Relaxed structures from a DFT study of these cases:
- HfCl4 adsorbed on a full inhibitor layer of 1-hexene (bound by BuCHCH2 → C6H11* + ½ H2; 4.4 per nm²) on bare Ru(0001)
- the reaction HfCl4 → HfCl3* + Cl* at a full inhibitor layer of 1-hexene (bound by BuCHCH2 → C6H11* + ½ H2; 4.4 per nm²) on bare Ru(0001)
- HfCl4 adsorbed on a full inhibitor layer of 1-hexene (bound by BuCHCH2 → C6H11* + ½ H2; 4.4 per nm²), less one molecule per cell, on bare Ru(0001)
- the reaction HfCl4 → HfCl3* + Cl* at a full inhibitor layer of 1-hexene (bound by BuCHCH2 → C6H11* + ½ H2; 4.4 per nm²), less one molecule per cell, on bare Ru(0001)

They can include metastable forms and reference structures, such as a clean host or a free molecule. Learned potentials proposed many of the starting structures, and made any amorphous part.

A slab (C42Cl4H77HfRu100), relaxed in r2SCAN+rVV10 with the first 50 atoms held:
224
Lattice="13.485 0 0 -6.7425 11.6784 0 0 0 30" pbc="T T F"
Ru 0 1.557 6
Ru 2.697 1.557 6
Ru 5.394 1.557 6
Ru 8.091 1.557 6
Ru 10.788 1.557 6
Ru -1.349 3.893 6
Ru 1.348 3.893 6
Ru 4.045 3.893 6
Ru 6.742 3.893 6
Ru 9.439 3.893 6
Ru -2.697 6.229 6
Ru 0 6.229 6
Ru 2.697 6.229 6
Ru 5.394 6.229 6
Ru 8.091 6.229 6
Ru -4.046 8.564 6
Ru -1.349 8.564 6
Ru 1.348 8.564 6
Ru 4.045 8.564 6
Ru 6.742 8.564 6
Ru -5.394 10.9 6
Ru -2.697 10.9 6
Ru 0 10.9 6
Ru 2.697 10.9 6
Ru 5.394 10.9 6
Ru 1.348 0.779 8.126
Ru 4.045 0.779 8.126
Ru 6.742 0.779 8.126
Ru 9.439 0.779 8.126
Ru 12.136 0.779 8.126
Ru 0 3.114 8.126
Ru 2.697 3.114 8.126
Ru 5.394 3.114 8.126
Ru 8.091 3.114 8.126
Ru 10.788 3.114 8.126
Ru -1.349 5.45 8.126
Ru 1.348 5.45 8.126
Ru 4.045 5.45 8.126
Ru 6.742 5.45 8.126
Ru 9.439 5.45 8.126
Ru -2.697 7.786 8.126
Ru 0 7.786 8.126
Ru 2.697 7.786 8.126
Ru 5.394 7.786 8.126
Ru 8.091 7.786 8.126
Ru -4.046 10.121 8.126
Ru -1.349 10.121 8.126
Ru 1.348 10.121 8.126
Ru 4.045 10.121 8.126
Ru 6.742 10.121 8.126
Ru 2.699 1.56 10.216
Ru 5.403 1.553 10.225
Ru 10.793 1.551 10.238
Ru -1.348 3.892 10.239
Ru 1.35 3.889 10.218
Ru -2.703 6.228 10.19
Ru 2.706 6.237 10.223
Ru 5.393 6.228 10.244
Ru 1.354 8.532 10.213
Ru -4.038 8.562 10.234
Ru -1.337 8.552 10.24
Ru -5.383 10.901 10.242
Ru -2.7 10.899 10.241
Ru -0.004 10.93 10.226
Ru 8.072 1.548 10.267
Ru 0.015 1.553 10.267
Ru 4.043 3.894 10.252
Ru 6.754 3.885 10.253
Ru 9.428 3.891 10.258
Ru 0.012 6.241 10.256
Ru 8.12 6.23 10.265
Ru 4.02 8.571 10.285
Ru 6.743 8.561 10.253
Ru 2.705 10.902 10.26
Ru 5.373 10.897 10.274
Ru 1.31 0.738 12.336
Ru 6.76 0.749 12.336
Ru 4.055 0.781 12.303
Ru 12.172 0.764 12.316
Ru 2.727 3.025 12.336
Ru -0.003 3.133 12.291
Ru 5.393 3.125 12.349
Ru 8.067 3.108 12.307
Ru 10.834 3.12 12.268
Ru 1.314 5.382 12.326
Ru 4.036 5.44 12.289
Ru 6.758 5.443 12.298
Ru -1.35 5.478 12.269
Ru 0.005 7.778 12.341
Ru 8.017 7.764 12.324
Ru -1.354 10.13 12.296
Ru 1.304 10.107 12.297
Ru 6.753 10.143 12.297
Ru 9.407 0.841 12.363
Ru 9.451 5.444 12.394
Ru -2.68 7.833 12.445
Ru 5.412 7.79 12.36
Ru -4.024 10.113 12.359
Ru 4.036 10.133 12.364
Ru 2.68 7.767 12.517
C 3.993 2.386 13.833
C 2.621 6.125 13.758
C -2.715 6.328 13.816
C 6.833 7.077 13.839
C -2.714 9.28 13.846
C 1.336 8.795 13.875
C -6.482 11.622 13.953
H 3.639 5.674 14.096
H 6.858 5.949 14.143
H 2.464 8.383 14.125
H -1.732 9.864 14.117
H 6.862 10.476 14.127
H 4.077 1.284 14.179
H -1.742 5.824 14.162
Cl -1.339 3.065 14.324
C 4.883 3.234 14.539
C 1.527 5.624 14.523
C 9.672 5.988 14.631
Hf 1.564 11.166 14.648
Cl 9.189 1.8 14.684
H 4.521 4.241 14.718
H 8.918 6.763 14.747
C 5.945 7.757 14.677
C -3.724 9.74 14.693
H 0.745 6.33 14.795
H 6.094 8.822 14.813
H -4.573 9.083 14.878
H 2.309 3.692 15.023
Cl 3.861 10.364 14.974
C 0.218 0.511 15.186
C 0.767 8.852 15.156
H -0.263 9.202 15.216
H 0.456 1.569 15.262
H 6.334 1.854 15.279
H 6.797 3.538 15.345
H 0.634 3.951 15.442
C 1.616 4.431 15.434
C 5.956 2.851 15.505
H 5.085 6.035 15.618
H -2.497 11.248 15.583
H 10.498 4.295 15.651
C -3.474 10.776 15.748
H -4.224 11.573 15.702
C 9.744 5.064 15.809
C 5.192 7.111 15.797
H 8.786 4.548 15.945
H 4.185 7.536 15.869
H 1.974 7.452 16.259
H 6.32 10.482 16.288
C 1.334 8.32 16.447
H 11.437 0.849 16.491
C 6.606 11.523 16.471
Cl 0.312 11.516 16.695
C 1.983 4.735 16.883
H 2.977 5.196 16.941
H -2.571 6.527 16.882
H 1.996 9.076 16.893
C 5.533 2.938 16.975
H 4.803 3.747 17.103
C 10.06 5.867 17.081
H 6.917 6.858 17.062
H -0.306 7.096 17.089
C 5.926 7.328 17.125
C -3.496 10.127 17.135
H -6 11.496 17.131
C 12.222 0.584 17.205
H -2.762 9.313 17.16
H 5.02 2.014 17.262
H 2.638 2.732 17.309
H -1.66 3.697 17.302
H 1.28 5.464 17.298
H 9.215 6.529 17.303
H 6.105 8.4 17.27
H -4.474 9.654 17.299
C 0.241 7.973 17.453
H -0.482 8.798 17.479
H -0.874 1.53 17.596
H 7.524 2.483 17.639
H 0.944 3.026 17.652
C 1.944 3.468 17.731
H 7.117 4.189 17.698
C 6.723 3.183 17.897
H 4.521 10.489 17.94
H -0.95 5.08 18.135
H -2.216 11.554 18.093
H 2.82 0.253 18.232
C -1.74 4.326 18.192
H 4.973 5.71 18.168
H 9.663 0.702 18.299
C 10.375 4.988 18.29
C 5.173 6.776 18.327
C -3.2 11.106 18.263
C 4.876 11.448 18.341
H 9.598 4.222 18.395
H 4.193 7.265 18.392
H 1.551 6.975 18.851
C 0.758 7.731 18.87
C 10.464 0.499 19.016
H 2.132 9.42 19.016
H -1.533 3.696 19.06
H 5.654 11.205 19.075
C 2.277 3.724 19.194
H -3.152 5.598 19.198
H 3.262 4.187 19.295
H 10.794 1.458 19.425
C 6.374 3.046 19.371
H -0.052 7.306 19.472
C 1.276 8.997 19.546
H 6.011 2.038 19.588
H 1.547 4.402 19.646
H 6.902 6.445 19.589
C 5.94 6.964 19.628
H 0.503 9.769 19.576
C -3.232 10.437 19.63
H 5.589 3.75 19.66
H -2.502 9.624 19.679
H 2.283 2.8 19.776
H 6.14 8.022 19.813
H -4.216 10.007 19.835
H 3.295 11.593 19.833
H 7.24 3.234 20.009
H -2.999 11.141 20.431
H 5.385 6.573 20.483
H 1.593 8.794 20.571

A slab (C42H77Ru100), relaxed in r2SCAN+rVV10 with the first 50 atoms held:
219
Lattice="13.485 0 0 -6.7425 11.6784 0 0 0 27.5" pbc="T T F"
Ru 0 1.557 6
Ru 2.697 1.557 6
Ru 5.394 1.557 6
Ru 8.091 1.557 6
Ru 10.788 1.557 6
Ru -1.349 3.893 6
Ru 1.348 3.893 6
Ru 4.045 3.893 6
Ru 6.742 3.893 6
Ru 9.439 3.893 6
Ru -2.697 6.229 6
Ru 0 6.229 6
Ru 2.697 6.229 6
Ru 5.394 6.229 6
Ru 8.091 6.229 6
Ru -4.046 8.564 6
Ru -1.349 8.564 6
Ru 1.348 8.564 6
Ru 4.045 8.564 6
Ru 6.742 8.564 6
Ru -5.394 10.9 6
Ru -2.697 10.9 6
Ru 0 10.9 6
Ru 2.697 10.9 6
Ru 5.394 10.9 6
Ru 1.348 0.779 8.126
Ru 4.045 0.779 8.126
Ru 6.742 0.779 8.126
Ru 9.439 0.779 8.126
Ru 12.136 0.779 8.126
Ru 0 3.114 8.126
Ru 2.697 3.114 8.126
Ru 5.394 3.114 8.126
Ru 8.091 3.114 8.126
Ru 10.788 3.114 8.126
Ru -1.349 5.45 8.126
Ru 1.348 5.45 8.126
Ru 4.045 5.45 8.126
Ru 6.742 5.45 8.126
Ru 9.439 5.45 8.126
Ru -2.697 7.786 8.126
Ru 0 7.786 8.126
Ru 2.697 7.786 8.126
Ru 5.394 7.786 8.126
Ru 8.091 7.786 8.126
Ru -4.046 10.121 8.126
Ru -1.349 10.121 8.126
Ru 1.348 10.121 8.126
Ru 4.045 10.121 8.126
Ru 6.742 10.121 8.126
Ru 2.695 1.566 10.205
Ru 5.401 1.555 10.237
Ru 10.781 1.563 10.243
Ru 1.334 3.89 10.203
Ru 6.751 3.885 10.244
Ru -2.696 6.226 10.189
Ru 2.704 6.243 10.22
Ru 5.391 6.224 10.243
Ru -4.035 8.555 10.24
Ru -5.386 10.91 10.234
Ru -2.698 10.897 10.232
Ru 2.709 10.898 10.237
Ru 5.382 10.895 10.239
Ru -0.001 1.559 10.256
Ru 8.085 1.56 10.261
Ru -1.349 3.887 10.251
Ru 4.046 3.898 10.251
Ru 9.435 3.89 10.26
Ru 8.116 6.227 10.266
Ru 0.003 6.255 10.27
Ru -1.347 8.553 10.273
Ru 1.358 8.56 10.252
Ru 4.012 8.562 10.276
Ru 6.741 8.561 10.258
Ru 0.001 10.909 10.251
Ru 1.29 0.786 12.339
Ru 4.027 0.78 12.29
Ru 6.794 0.769 12.297
Ru 9.428 0.778 12.301
Ru 2.714 3.04 12.339
Ru 0.02 3.138 12.281
Ru 8.094 3.102 12.299
Ru 10.781 3.088 12.29
Ru -1.34 5.433 12.309
Ru 1.309 5.388 12.32
Ru 4.044 5.442 12.31
Ru 6.754 5.429 12.306
Ru 8.016 7.756 12.326
Ru -1.367 10.135 12.298
Ru 4.035 10.134 12.296
Ru 6.746 10.144 12.283
Ru 1.343 10.195 12.349
Ru 12.107 0.779 12.376
Ru 5.412 3.097 12.36
Ru 9.449 5.413 12.382
Ru 0.016 7.814 12.376
Ru 5.414 7.811 12.366
Ru -4.045 10.095 12.353
Ru -2.698 7.832 12.476
Ru 2.699 7.786 12.575
C 0.097 0.147 13.834
C 3.964 2.363 13.803
C 2.636 6.097 13.766
C -2.695 6.267 13.779
C 6.829 7.101 13.859
C 1.344 8.862 13.862
C -2.795 9.285 13.883
H 3.91 1.217 14.092
H 3.651 5.573 14.095
H -1.658 5.774 14.095
H 6.908 10.709 14.134
H 6.801 5.99 14.189
H 2.464 8.475 14.18
H -1.879 9.917 14.18
C 1.526 5.578 14.497
C 12.577 0.783 14.602
C 4.97 2.977 14.586
C 9.744 5.723 14.572
C 5.947 7.874 14.636
C -3.917 9.679 14.631
H 0.754 6.285 14.767
H -4.7 8.933 14.766
H 6.198 8.924 14.756
H 9.783 0.492 14.857
H -0.769 1.835 14.851
H 2.157 3.563 14.871
H 4.824 4.016 14.874
H 8.965 6.413 14.891
C 0.526 8.766 14.965
H -0.345 9.411 14.967
H 6.923 2.316 15.19
H 10.877 4.03 15.207
H 4.94 10.63 15.209
C 1.54 4.334 15.342
H 5.663 1.118 15.352
H 9.147 3.841 15.416
H 0.516 3.933 15.353
C 5.875 2.186 15.495
C 9.966 4.566 15.509
H -4.678 11.499 15.486
H 4.061 7.764 15.63
C 5.003 11.667 15.569
H 4.969 6.262 15.651
C 5.072 7.35 15.734
C -3.902 10.749 15.686
H -2.944 11.283 15.664
C 10.335 0.491 15.813
H 7.605 0.026 16.101
H 10.349 1.532 16.156
H 1.658 7.484 16.286
C 0.799 8.16 16.304
H -0.59 6.515 16.403
H 2.867 10.26 16.447
H 5.533 11.633 16.535
H 6.098 4.705 16.742
H -1.322 8.082 16.655
C 2.005 4.514 16.786
H 3.032 4.907 16.797
C 2.857 11.294 16.815
H -1.483 2.996 16.865
H 7.543 3.74 16.912
C -0.437 7.48 16.901
C 8.172 0.082 17.034
H 2.603 2.47 17.028
C 5.745 2.586 16.969
C 10.054 5.05 16.96
H -2.679 5.845 17.024
H 1.078 8.998 16.959
C 5.612 7.725 17.115
H -5.083 9.588 17.061
C -4.138 10.147 17.073
H 4.689 2.717 17.23
H 9.098 5.52 17.221
H 5.764 8.812 17.153
C 6.523 3.857 17.293
H 1.385 5.257 17.301
H 6.602 7.272 17.26
H -3.355 9.409 17.291
H 8.164 1.125 17.363
H 0.941 2.777 17.46
C 1.953 3.19 17.538
H 6.116 1.772 17.599
C -1.672 3.437 17.847
H 0.904 11.173 17.791
H 3.404 11.289 17.767
H 1.772 0.242 17.946
H 9.677 3.126 17.855
C 10.386 3.955 17.971
H -0.952 4.25 17.983
H 3.684 7.728 18.063
H 3.498 0.077 18.191
H 4.559 6.221 18.234
C 4.682 7.309 18.247
C -4.186 11.192 18.18
C -0.377 7.28 18.414
H -1.456 2.671 18.595
H -1.246 6.689 18.72
H 0.504 6.684 18.677
C 6.577 4.173 18.78
H -1.183 9.238 18.896
C 2.346 3.317 19.001
H 10.233 4.345 18.982
H 7.149 5.084 18.975
H 3.348 3.742 19.103
H 0.571 9.138 19.056
H 5.578 4.313 19.2
C -0.359 8.585 19.203
H 7.053 3.358 19.332
H 2.344 2.349 19.507
H 1.655 3.975 19.535
C -4.443 10.576 19.548
C 5.185 7.759 19.611
H -5.393 10.036 19.559
H 5.252 8.849 19.659
H 6.181 7.359 19.813
H -3.657 9.863 19.811
H -0.461 8.401 20.273
H -4.481 11.333 20.334
H 4.525 7.429 20.416

A slab (C36Cl4H66HfRu100), relaxed in r2SCAN+rVV10 with the first 50 atoms held:
207
Lattice="13.485 0 0 -6.7425 11.6784 0 0 0 27.5" pbc="T T F"
Ru 0 1.557 6
Ru 2.697 1.557 6
Ru 5.394 1.557 6
Ru 8.091 1.557 6
Ru 10.788 1.557 6
Ru -1.349 3.893 6
Ru 1.348 3.893 6
Ru 4.045 3.893 6
Ru 6.742 3.893 6
Ru 9.439 3.893 6
Ru -2.697 6.229 6
Ru 0 6.229 6
Ru 2.697 6.229 6
Ru 5.394 6.229 6
Ru 8.091 6.229 6
Ru -4.046 8.564 6
Ru -1.349 8.564 6
Ru 1.348 8.564 6
Ru 4.045 8.564 6
Ru 6.742 8.564 6
Ru -5.394 10.9 6
Ru -2.697 10.9 6
Ru 0 10.9 6
Ru 2.697 10.9 6
Ru 5.394 10.9 6
Ru 1.348 0.779 8.126
Ru 4.045 0.779 8.126
Ru 6.742 0.779 8.126
Ru 9.439 0.779 8.126
Ru 12.136 0.779 8.126
Ru 0 3.114 8.126
Ru 2.697 3.114 8.126
Ru 5.394 3.114 8.126
Ru 8.091 3.114 8.126
Ru 10.788 3.114 8.126
Ru -1.349 5.45 8.126
Ru 1.348 5.45 8.126
Ru 4.045 5.45 8.126
Ru 6.742 5.45 8.126
Ru 9.439 5.45 8.126
Ru -2.697 7.786 8.126
Ru 0 7.786 8.126
Ru 2.697 7.786 8.126
Ru 5.394 7.786 8.126
Ru 8.091 7.786 8.126
Ru -4.046 10.121 8.126
Ru -1.349 10.121 8.126
Ru 1.348 10.121 8.126
Ru 4.045 10.121 8.126
Ru 6.742 10.121 8.126
Ru 2.712 1.553 10.211
Ru 5.382 1.553 10.226
Ru 10.775 1.553 10.248
Ru -1.349 3.89 10.244
Ru 1.334 3.893 10.247
Ru 6.742 3.9 10.228
Ru -2.7 6.227 10.188
Ru 2.7 6.223 10.186
Ru -5.395 10.91 10.245
Ru -2.706 10.915 10.241
Ru 2.701 10.907 10.23
Ru 0.001 1.549 10.264
Ru 8.083 1.546 10.267
Ru 4.051 3.904 10.267
Ru 9.433 3.902 10.256
Ru 0.01 6.237 10.265
Ru 5.393 6.232 10.253
Ru 8.103 6.231 10.274
Ru -1.36 8.549 10.253
Ru -4.035 8.554 10.264
Ru 1.362 8.563 10.265
Ru 4.04 8.551 10.251
Ru 6.741 8.578 10.263
Ru 0.002 10.909 10.257
Ru 5.395 10.898 10.257
Ru 6.765 0.79 12.33
Ru 9.427 0.815 12.297
Ru 0.007 3.136 12.288
Ru 2.648 3.087 12.266
Ru 8.115 3.12 12.29
Ru 10.759 3.079 12.283
Ru 5.403 3.154 12.34
Ru -1.348 5.428 12.311
Ru 4.062 5.454 12.325
Ru 6.734 5.467 12.292
Ru 0.004 7.785 12.289
Ru 5.465 7.78 12.302
Ru 8.034 7.781 12.297
Ru -1.352 10.093 12.297
Ru 4.035 10.108 12.32
Ru 6.728 10.118 12.329
Ru 1.343 0.769 12.37
Ru 4.006 0.801 12.38
Ru 12.137 0.817 12.367
Ru 1.325 5.432 12.361
Ru 9.41 5.428 12.377
Ru -4.024 10.124 12.382
Ru 1.334 10.115 12.38
Ru -2.699 7.833 12.518
Ru 2.707 7.825 12.471
C 5.316 1.577 13.76
C -2.711 6.231 13.775
C 2.672 6.241 13.768
C 0.088 0.196 13.875
C 2.602 9.246 13.892
C -2.736 9.315 13.902
H 6.28 0.958 14.099
H -1.645 5.736 14.061
H 3.689 5.706 14.103
H -1.746 9.871 14.174
H 3.505 9.811 14.295
H 6.774 10.81 14.283
C 12.671 1.091 14.516
C 5.244 2.793 14.51
C 1.58 5.743 14.534
C 1.383 9.556 14.546
H -0.465 2.125 14.628
C 9.775 5.611 14.576
H 0.667 8.73 14.644
C -3.816 9.84 14.647
H 4.258 3.102 14.853
H 2.323 3.766 14.876
H 10.88 3.809 14.855
H 0.846 6.471 14.886
H -4.624 9.15 14.895
H 7.316 2.859 14.998
H 8.987 6.246 14.979
H 6.495 4.408 15.112
H -2.845 11.652 15.203
H 10.694 1.158 15.309
C 6.384 3.338 15.334
H 2.162 0.014 15.376
H 9.217 3.714 15.407
H 0.684 4.023 15.415
C 10.09 4.372 15.382
C 1.673 4.499 15.377
C -3.704 11.055 15.532
H 4.761 11.293 15.532
C 11.66 0.7 15.561
H 0.329 11.093 15.592
H 2.075 11.293 15.575
C 1.275 10.548 15.668
Cl 5.411 7.317 15.877
H -0.932 5.242 16.322
H 2.537 8.156 16.444
H -2.044 6.585 16.477
H 5.492 1.137 16.771
C 6.216 3.157 16.843
C 2.166 4.733 16.804
C 10.546 4.656 16.82
H 3.172 5.173 16.778
H -2.325 8.999 16.826
H -1.143 2.207 16.936
C -1.767 5.624 16.924
C 12.055 1.147 16.968
H 7.229 1.278 16.976
H 3.47 9.524 17.004
C 1.341 9.844 17.031
H -1.451 10.501 17.038
C -3.576 10.741 17.026
H 2.855 2.722 17.131
H 5.266 3.609 17.159
C 2.559 8.946 17.202
H 0.437 9.235 17.158
H 12.948 0.602 17.296
C 6.271 1.706 17.293
H 10.821 3.705 17.287
H 1.52 5.471 17.297
H 7.006 3.721 17.357
H 9.703 5.041 17.401
C -2.33 9.944 17.383
H -4.47 10.212 17.374
H 3.184 0.016 17.572
H 10.041 1.505 17.62
H 1.182 2.988 17.575
C 2.18 3.442 17.614
Cl 8.669 7.448 17.581
H 1.316 10.6 17.825
Hf 6.407 7.6 17.928
C 10.926 0.961 17.975
H 3.895 11.583 18.002
C -1.309 5.836 18.36
H -0.484 6.551 18.416
C 2.623 8.321 18.588
H 3.427 7.583 18.673
C 6.109 1.547 18.798
H -0.968 4.899 18.808
H 1.695 7.792 18.819
Cl 6.006 9.7 18.787
C -2.209 9.668 18.875
H -2.123 6.223 18.978
H 6.205 0.504 19.104
H 5.13 1.905 19.127
C 2.592 3.654 19.063
H 3.598 4.074 19.127
H -1.276 9.156 19.119
H -3.033 9.042 19.225
H 6.868 2.124 19.334
C 11.296 1.432 19.373
H 11.548 2.496 19.373
Cl 5.813 5.949 19.428
H 2.781 9.074 19.364
H -2.24 10.598 19.448
H 2.584 2.719 19.626
H 1.913 4.351 19.562
H 12.166 0.89 19.751
H 10.477 1.285 20.079

A slab (C36Cl4H66HfRu100), relaxed in r2SCAN+rVV10 with the first 50 atoms held:
207
Lattice="13.485 0 0 -6.7425 11.6784 0 0 0 27.5" pbc="T T F"
Ru 0 1.557 6
Ru 2.697 1.557 6
Ru 5.394 1.557 6
Ru 8.091 1.557 6
Ru 10.788 1.557 6
Ru -1.349 3.893 6
Ru 1.348 3.893 6
Ru 4.045 3.893 6
Ru 6.742 3.893 6
Ru 9.439 3.893 6
Ru -2.697 6.229 6
Ru 0 6.229 6
Ru 2.697 6.229 6
Ru 5.394 6.229 6
Ru 8.091 6.229 6
Ru -4.046 8.564 6
Ru -1.349 8.564 6
Ru 1.348 8.564 6
Ru 4.045 8.564 6
Ru 6.742 8.564 6
Ru -5.394 10.9 6
Ru -2.697 10.9 6
Ru 0 10.9 6
Ru 2.697 10.9 6
Ru 5.394 10.9 6
Ru 1.348 0.779 8.126
Ru 4.045 0.779 8.126
Ru 6.742 0.779 8.126
Ru 9.439 0.779 8.126
Ru 12.136 0.779 8.126
Ru 0 3.114 8.126
Ru 2.697 3.114 8.126
Ru 5.394 3.114 8.126
Ru 8.091 3.114 8.126
Ru 10.788 3.114 8.126
Ru -1.349 5.45 8.126
Ru 1.348 5.45 8.126
Ru 4.045 5.45 8.126
Ru 6.742 5.45 8.126
Ru 9.439 5.45 8.126
Ru -2.697 7.786 8.126
Ru 0 7.786 8.126
Ru 2.697 7.786 8.126
Ru 5.394 7.786 8.126
Ru 8.091 7.786 8.126
Ru -4.046 10.121 8.126
Ru -1.349 10.121 8.126
Ru 1.348 10.121 8.126
Ru 4.045 10.121 8.126
Ru 6.742 10.121 8.126
Ru 2.712 1.554 10.212
Ru 5.382 1.553 10.225
Ru 10.775 1.553 10.247
Ru -1.349 3.891 10.243
Ru 1.335 3.892 10.247
Ru 6.742 3.9 10.229
Ru -2.7 6.227 10.188
Ru 2.7 6.223 10.185
Ru -5.395 10.91 10.244
Ru -2.707 10.915 10.24
Ru 2.701 10.908 10.23
Ru 0.001 1.549 10.264
Ru 8.083 1.546 10.268
Ru 4.051 3.902 10.267
Ru 9.432 3.902 10.256
Ru 0.011 6.237 10.265
Ru 5.394 6.231 10.253
Ru 8.103 6.232 10.275
Ru -1.36 8.549 10.252
Ru -4.036 8.553 10.265
Ru 1.363 8.564 10.265
Ru 4.041 8.552 10.251
Ru 6.742 8.578 10.265
Ru 0.002 10.909 10.256
Ru 5.394 10.898 10.257
Ru 6.765 0.789 12.329
Ru 9.427 0.816 12.297
Ru 0.008 3.137 12.287
Ru 2.648 3.088 12.268
Ru 8.115 3.12 12.29
Ru 10.76 3.08 12.282
Ru 5.402 3.154 12.34
Ru -1.347 5.428 12.309
Ru 4.062 5.453 12.323
Ru 6.733 5.465 12.292
Ru 0.004 7.786 12.288
Ru 5.464 7.779 12.302
Ru 8.032 7.781 12.3
Ru -1.351 10.093 12.295
Ru 4.035 10.108 12.32
Ru 6.728 10.119 12.328
Ru 1.34 0.768 12.368
Ru 4.008 0.802 12.38
Ru 12.138 0.818 12.365
Ru 1.325 5.432 12.361
Ru 9.411 5.427 12.377
Ru -4.023 10.126 12.381
Ru 1.333 10.115 12.381
Ru -2.699 7.833 12.517
Ru 2.71 7.825 12.469
C 5.316 1.578 13.762
C -2.71 6.232 13.773
C 2.671 6.243 13.764
C 0.085 0.197 13.875
C 2.598 9.243 13.893
C -2.737 9.316 13.902
H 6.283 0.964 14.098
H -1.645 5.74 14.06
H 3.687 5.703 14.097
H -1.748 9.871 14.174
H 3.496 9.807 14.303
H 6.769 10.809 14.278
C 12.666 1.09 14.517
C 5.242 2.795 14.511
C 1.583 5.746 14.536
C 1.373 9.537 14.541
H -0.471 2.123 14.634
C 9.777 5.611 14.576
H 0.663 8.704 14.63
C -3.818 9.843 14.645
H 4.255 3.1 14.857
H 2.313 3.763 14.867
H 10.891 3.815 14.867
H 0.85 6.473 14.892
H -4.629 9.156 14.89
H 7.319 2.895 14.972
H 8.986 6.243 14.974
H 6.465 4.422 15.134
H -2.847 11.655 15.199
H 10.676 1.15 15.274
C 6.381 3.344 15.334
H 2.159 0.019 15.368
H 9.232 3.72 15.434
H 0.691 4.039 15.448
C 10.102 4.382 15.392
C 1.683 4.505 15.381
C 11.64 0.698 15.547
C -3.708 11.059 15.527
H 4.745 11.29 15.519
H 0.293 11.062 15.574
H 2.037 11.276 15.588
C 1.241 10.524 15.665
Cl 5.339 7.343 15.831
H -0.917 5.291 16.298
H -2.042 6.624 16.448
H 2.509 8.139 16.475
H 5.547 1.096 16.731
H 3.234 5.151 16.739
C 6.244 3.125 16.842
C 2.217 4.739 16.793
C 10.57 4.691 16.821
H -2.33 9.007 16.828
H 7.286 1.258 16.887
H -1.187 2.211 16.927
C -1.751 5.67 16.903
C 12.004 1.153 16.959
H 3.421 9.526 17.024
C 1.29 9.82 17.028
H -1.461 10.51 17.049
C -3.585 10.747 17.022
H 2.849 2.708 17.112
H 0.393 9.198 17.139
C 6.333 1.661 17.247
H 5.292 3.55 17.187
C 2.516 8.939 17.222
H 12.885 0.606 17.314
H 10.854 3.749 17.303
H 1.604 5.498 17.296
H 7.036 3.687 17.355
H 9.729 5.081 17.403
C -2.341 9.951 17.386
H -4.481 10.218 17.366
Cl 8.615 7.463 17.526
H 3.171 0.022 17.568
H 9.979 1.537 17.557
H 1.201 3.033 17.61
C 2.215 3.453 17.613
H 1.242 10.575 17.823
C 10.847 0.981 17.936
Hf 6.353 7.623 17.877
H 3.801 11.607 17.956
C -1.283 5.904 18.332
H -0.483 6.647 18.375
C 2.577 8.337 18.618
H 3.398 7.62 18.727
C 6.22 1.452 18.75
H -0.906 4.98 18.781
H 1.658 7.789 18.846
Cl 5.967 9.721 18.751
C -2.232 9.673 18.879
H 6.333 0.4 19.02
C 2.684 3.658 19.045
H -2.103 6.266 18.957
H 5.25 1.792 19.123
H 3.71 4.03 19.072
H -1.297 9.167 19.129
H -3.054 9.039 19.22
C 11.182 1.448 19.345
H 6.993 2.017 19.28
H 11.46 2.505 19.352
Cl 5.769 5.978 19.383
H 2.705 9.107 19.383
H -2.274 10.602 19.452
H 2.65 2.729 19.618
H 2.056 4.391 19.559
H 12.023 0.883 19.755
H 10.334 1.323 20.022
